Simulation summary

Compound, Space group, Case, Method, Result
rhombohedral SrMgPt4Sn2, R-3m, -, r2SCAN, mass density 11.62 g/cm^3; mean NN distance 2.716 Å; lattice constant a 4.508 Å; c 27.53 Å; mean distance between the Pt site and its first-shell neighbors 2.867 Å
rhombohedral MgCN2, R-3m, -2% uniaxial deformation along [0001], rev-vdW-DF2, electron band mass 0.96 mₑ
tetragonal ordered SrTe0.25Se0.75, I4/mmm, -, DD-r2SCANH, calculated Eg 3.42 eV
orthorhombic InAu2Al2P5, C2221, -, HSE06, calculated Eg 0.00 eV